First-principles data

compound; symmetry; theory; remark; result
cubic InP(110)/cubic Bi4Si3O12(110) heterojunction; -; r²SCAN+rVV10 with HSE06 band edges; this method missed its lab check; conduction band offset of InP with respect to Bi4Si3O12 -1.61 eV
Ba8In2Bi; C2/m; r²SCAN; -; "EFG tensor eigenvalue Vzz for In -8.33 ×10²¹ V/m²; η of the EFG at In 0.60; unsigned quadrupole coupling constant (QCC) of In 155 MHz; highest NQR transition frequency for In 25.1 MHz; EFG tensor eigenvalue Vzz for Bi 13.2 ×10²¹ V/m²; η of the EFG at Bi 0.14"
Mn1 Nb1 Rh2; Pmmn; r²SCAN+SOC; -; "μ_orb of Mn (spins ∥ c) 0.021 Bohr magnetons; μ_orb of Rh (spins ∥ c) 0.011 Bohr magnetons; Mn orbital moment for magnetization along the b axis 0.013 Bohr magnetons"
Ba2 Cu2 O5; Pna2_1; r²SCAN+SOC; "The undoped crystal's own electrons and holes change the coefficient by 10 μV/K or more up to 10¹⁹ per cm³ at 900 K, and the second set's often at heavier doping and lower temperature too. Those values, of which some even have their sign reversed, hang on the gap, and on giving electrons and holes the same relaxation time. r2SCAN usually makes a gap too narrow; The holes are so heavy that they may hop rather than move in bands, which the calculation assumes"; 600 K thermoelectric power (TEP) without doping -570 μV/K